isolated Pt adatom on Au(111) by r2SCAN+rVV10 (remark: this method missed its lab check on barriers) → adatom migration barrier for hopping in the most favourable direction 0.168 eV
adsorbed Mo monomer on ML 1T-PtSe2 by HSE06//r2SCAN+rVV10 (remark: the same calculation in r2SCAN+rVV10 missed its lab check on barriers; the adatom is metastable, as it's lower once it enters or rearranges the surface; it may sink or react before it hops; assumes that the spin changes freely along the path) → adatom migration barrier for hopping in the most favourable direction 0.517 eV
a single Pb adatom on Si(100)-(2×1), with one Cl on each dimer atom by r2SCAN+rVV10 (remark: this method missed its lab check on barriers; the adatom is metastable, as it's lower once it enters or rearranges the surface; may depend on the cell and k-mesh) → adatom migration barrier for hopping in the most favourable direction 0.870 eV
single W adatom on Ir-substituted Mo(110) (Ir in 1/4 of the top layer) by r2SCAN+rVV10 (remark: not checked against measurements; the added element's arrangement is assumed) → adatom migration barrier for hopping in the most favourable direction 1.384 eV, activation barrier for atomic exchange between the adatom and the surface layer 1.784 eV
a single Mg adatom on Ir(111) by r2SCAN+rVV10 (remark: this method missed its lab check on barriers) → adatom migration barrier for hopping in the most favourable direction 0.128 eV
isolated Zr adatom on Cu(100) by r2SCAN+rVV10 (remark: this method missed its lab check on barriers) → adatom migration barrier for hopping in the most favourable direction 0.481 eV, activation barrier for atomic exchange between the adatom and the surface layer 0.737 eV
single Co adatom on Si-substituted Al(111) (Si in 1/4 of the top layer) by r2SCAN+rVV10 (remark: not checked against measurements; the adatom is metastable, as it's lower once it enters or rearranges the surface; it's partly embedded in the top layer; the added element's arrangement is assumed) → adatom migration barrier for hopping in the most favourable direction 1.045 eV, activation barrier for atomic exchange between the adatom and the surface layer 0.038 eV
a single Ta adatom on bare InP(110) by HSE06//r2SCAN+rVV10 (remark: the same calculation in r2SCAN+rVV10 missed its lab check on barriers; the adatom is metastable, as it's lower once it enters or rearranges the surface; it may sink or react before it hops; it lies within the top layers, so is no ordinary adatom) → adatom migration barrier for hopping in the most favourable direction 1.665 eV
isolated Si adatom on Pt(100) by PBEsol (remark: the same calculation in r2SCAN+rVV10 missed its lab check on barriers) → adatom migration barrier for hopping in the most favourable direction 1.569 eV
single Cu adatom on Cl-covered Co(0001) (θ_Cl = 0.25 ML) by RPBE (remark: not checked against measurements; the search for paths was incomplete; a lower site may have been missed; the adatom is metastable, as it's lower once it enters or rearranges the surface; it may sink or react before it hops; the added element's arrangement is assumed) → adatom migration barrier for hopping in the most favourable direction 0.133 eV
a single Ir adatom on monolayer MoTe2 by r2SCAN+rVV10 (remark: this method missed its lab check on barriers) → adatom migration barrier for hopping in the most favourable direction 1.160 eV
isolated Zr adatom on Ag(111) by r2SCAN+rVV10 (remark: this method missed its lab check on barriers) → adatom migration barrier for hopping in the most favourable direction 0.011 eV
Sb adatom on bare GaAs(110) by HSE06//r2SCAN+rVV10 (remark: the same calculation in r2SCAN+rVV10 missed its lab check on barriers) → adatom migration barrier for hopping in the most favourable direction 0.392 eV, adatom migration barrier for hopping in the second most favorable direction 1.163 eV
single Ge adatom on bare CoSi2(111), ending in a Si-Co-Si trilayer by RPBE (remark: the same calculation in r2SCAN+rVV10 missed its lab check on barriers) → adatom migration barrier for hopping in the most favourable direction 0.662 eV
a single Ag adatom on Nb(110) by RPBE (remark: the same calculation in r2SCAN+rVV10 missed its lab check on barriers) → adatom migration barrier for hopping in the most favourable direction 0.200 eV
single Co adatom on Sb-substituted Ta(110) (Sb in 1/4 of the top layer) by RPBE (remark: not checked against measurements; the adatom is metastable, as it's lower once it enters or rearranges the surface; the adatom is partly embedded, or the surface buckles under it; functionals disagree on its spin; the added element's arrangement is assumed) → adatom migration barrier for hopping in the most favourable direction 0.817 eV, activation barrier for atomic exchange between the adatom and the surface layer 0.204 eV
isolated Pb adatom on TiN(111) with O adsorbed at full coverage on the would-be N sites of the next layer by rev-vdW-DF2 (remark: the same calculation in r2SCAN+rVV10 missed its lab check on barriers; an idealized termination) → adatom migration barrier for hopping in the most favourable direction 0.271 eV
a single Ti adatom on bare InAs(110) by r2SCAN+rVV10 (remark: this method missed its lab check on barriers; the adatom is metastable, as it's lower once it enters or rearranges the surface; it may sink or react before it hops; it lies within the top layers, so is no ordinary adatom; functionals disagree on its spin) → adatom migration barrier for hopping in the most favourable direction 1.478 eV
single Ir adatom on monolayer h-BN under 3% of biaxial tension by PBEsol (remark: the same calculation in r2SCAN+rVV10 missed its lab check on barriers; functionals disagree on its spin) → adatom migration barrier for hopping in the most favourable direction 0.303 eV
a single C adatom on bare RuAl(110) by rev-vdW-DF2 (remark: the same calculation in r2SCAN+rVV10 missed its lab check on barriers) → adatom migration barrier for hopping in the most favourable direction 1.650 eV
Pt adatom on bare TiC(100) by rev-vdW-DF2 (remark: the same calculation in r2SCAN+rVV10 missed its lab check on barriers) → adatom migration barrier for hopping in the most favourable direction 0.397 eV
isolated Cl atom adsorbed on the bare (10-10) facet of wurtzite ZnO by rev-vdW-DF2 (remark: the same calculation in r2SCAN+rVV10 missed its lab check on barriers) → adatom migration barrier for hopping in the most favourable direction 0.269 eV, adatom migration barrier for hopping in the second most favorable direction 1.102 eV
isolated Ag adatom on graphene under 1.5% biaxial tensile strain by PBEsol (remark: the same calculation in r2SCAN+rVV10 missed its lab check on barriers) → adatom migration barrier for hopping in the most favourable direction 0.010 eV
a single Nb adatom on Rh(111) by r2SCAN+rVV10 (remark: this method missed its lab check on barriers; the slab's magnetism may be an artefact) → adatom migration barrier for hopping in the most favourable direction 0.388 eV